Calculated properties

C14 VBe2 [P63/mmc] was studied in DFT-r2SCAN, where its D_calc equals 3.94 g/cm³, its ΔE vs. competing phases equals -56 meV atom⁻¹, its cohesive energy (E_coh) equals 4.34 eV/atom and its N(EF) equals 0.53 per eV per atom. Experiment gives it a density of 3.834 g/cm³ (X-ray density).
Within DFT-r2SCAN, Li7Si2O6(AsO4) [Cm] is found to have a D_calc of 2.83 g/cm³, a ΔE vs. competing phases of 21 meV atom⁻¹ and a cohesive energy (E_coh) of 5.04 eV/atom.
Within DFT-r2SCAN, ordered TiNI0.5Cl0.5 [Pmmn] is found to have a D_calc of 4.07 g/cm³, a ΔE vs. competing phases of 17 meV atom⁻¹ and a N(EF) of 0.016 per eV per atom.
Within DFT-r2SCAN, thallium zinc phosphate (TlZnPO4) [P21] is found to have a D_calc of 5.75 g/cm³, a ΔE vs. competing phases of -24 meV atom⁻¹ and a cohesive energy (E_coh) of 4.61 eV/atom.
TlAuS [Pnma] was studied in r2SCAN+rVV10, where its D_calc equals 9.50 g/cm³ and its cohesive energy (E_coh) equals 3.36 eV/atom.
Fe3ZnN [R-3m] was studied in DFT-r2SCAN, where its D_calc equals 7.38 g/cm³, its cohesive energy (E_coh) equals 4.11 eV/atom and its N(EF) equals 0.589 per eV per atom.
Within DFT-r2SCAN, copper silver selenide (AgCuSe) [P4/nmm] is found to have a D_calc of 7.89 g/cm³, a ΔE vs. competing phases of 52 meV atom⁻¹, a cohesive energy (E_coh) of 3.20 eV/atom and a N(EF) of 0.07 per eV per atom. When AgCuSe (P4/nmm) is measured, the density is 7.91 g/cm³ (tetragonal).
L21 Co2TiSi was studied in DFT-PBE, where its D_calc equals 6.77 g/cm³, its ΔE vs. competing phases equals -11 meV atom⁻¹, its cohesive energy (E_coh) equals 5.64 eV/atom and its N(EF) equals 0.25 per eV per atom.
Within DFT-r2SCAN, TbCuAs2 [P4/nmm] is found to have a D_calc of 8.26 g/cm³, a ΔE vs. competing phases of -37 meV atom⁻¹ and a N(EF) of 0.19 per eV per atom.
Li4Fe3VO8 [P1] was studied in r2SCAN+U, where its D_calc equals 3.46 g/cm³ and its ΔE vs. competing phases equals 53 meV atom⁻¹.
Cr3V2O10 [P42/mnm] was studied in r2SCAN+U, where its D_calc equals 4.77 g/cm³ and its N(EF) equals 0.038 per eV per atom.
BaHfSe3 [Pnma] was studied in r2SCAN+rVV10, where its D_calc equals 6.79 g/cm³, its ΔE vs. competing phases equals -50 meV atom⁻¹ and its cohesive energy (E_coh) equals 5.35 eV/atom.
Within DFT-r2SCAN, SrMn2SbAs [I4mm] is found to have a D_calc of 5.44 g/cm³, a ΔE vs. competing phases of 25 meV atom⁻¹ and a cohesive energy (E_coh) of 3.51 eV/atom.
Within r2SCAN+U, iron(II) fluoride (FeF2) [Pbca] is found to have a D_calc of 4.60 g/cm³ and a ΔE vs. competing phases of 29 meV atom⁻¹. When FeF2 (rutile, P42/mnm) is measured, the density is 4.28 g/cm³.
Within DFT-PBEsol, potassium ozonide (KO3) [I4/mcm] is found to have a D_calc of 2.19 g/cm³.
LiMg2AlF8 [P312] was studied in DFT-r2SCAN, where its D_calc equals 3.24 g/cm³, its ΔE vs. competing phases equals 19 meV atom⁻¹ and its cohesive energy (E_coh) equals 5.04 eV/atom.
Ti3Se2S2Br4 [P2/m] was studied in DFT-r2SCAN, where its D_calc equals 4.00 g/cm³, its ΔE vs. competing phases equals 31 meV atom⁻¹ and its cohesive energy (E_coh) equals 4.12 eV/atom.
Within DFT-r2SCAN, LaFeSiH [P4/nmm] is found to have a D_calc of 5.60 g/cm³, a ΔE vs. competing phases of 18 meV atom⁻¹, a cohesive energy (E_coh) of 4.50 eV/atom and a N(EF) of 0.11 per eV per atom.
Within DFT-r2SCAN, RbBiF4 [P4/mmm] is found to have a D_calc of 5.86 g/cm³ and a cohesive energy (E_coh) of 3.84 eV/atom. As measured, RbBiF4 (Fm-3m) has a density of 6.3 g/cm³.
natroxalate (sodium oxalate) was studied in r2SCAN+rVV10, where its D_calc equals 2.45 g/cm³ and its cohesive energy (E_coh) equals 5.31 eV/atom.
Sc4Pt4Si7 [I4/mmm] was studied in DFT-r2SCAN, where its D_calc equals 7.97 g/cm³, its ΔE vs. competing phases equals 185 meV atom⁻¹, its cohesive energy (E_coh) equals 5.60 eV/atom and its N(EF) equals 0.35 per eV per atom.
Within DFT-PBEsol, Na6AgO2Cl [P4/mmm] is found to have a D_calc of 2.79 g/cm³.
Within r2SCAN+U, Li3NiO2F2 [I4/mmm] is found to have a D_calc of 3.80 g/cm³, a ΔE vs. competing phases of 147 meV atom⁻¹ and a N(EF) of 0.09 per eV per atom.
Within r2SCAN+D4, aluminum oxyfluoride (AlOF) [Pmmn] is found to have a D_calc of 3.50 g/cm³ and a ΔE vs. competing phases of 74 meV atom⁻¹.
UTaO5 [P2221] was studied in r2SCAN+rVV10, where its D_calc equals 8.48 g/cm³, its ΔE vs. competing phases equals 20 meV atom⁻¹ and its cohesive energy (E_coh) equals 7.41 eV/atom.
HoScO2Br2 [P2/c] was studied in r2SCAN+rVV10, where its D_calc equals 5.18 g/cm³ and its ΔE vs. competing phases equals 24 meV atom⁻¹.
GeSeS [Pmm2] was studied in r2SCAN+rVV10, where its D_calc equals 4.19 g/cm³, its ΔE vs. competing phases equals 51 meV atom⁻¹ and its cohesive energy (E_coh) equals 3.58 eV/atom. When GeSeS (β) is measured, the density is 3.6 g/cm³ (after shock compression).
VSiF6 [R-3] was studied in r2SCAN+U, where its D_calc equals 3.48 g/cm³.
CoAsO4 [Cmcm] was studied in r2SCAN+U, where its D_calc equals 4.79 g/cm³ and its ΔE vs. competing phases equals 46 meV atom⁻¹.
Na2ZnTiO4 [P21] was studied in DFT-r2SCAN, where its D_calc equals 3.36 g/cm³, its ΔE vs. competing phases equals 20 meV atom⁻¹ and its cohesive energy (E_coh) equals 4.85 eV/atom.
Within DFT-PBE, LiCoAsO4 [Pc] is found to have a D_calc of 3.64 g/cm³ and a cohesive energy (E_coh) of 4.48 eV/atom.
Within DFT-r2SCAN, CsLiAs2O6 [P1] is found to have a D_calc of 3.83 g/cm³ and a cohesive energy (E_coh) of 4.16 eV/atom.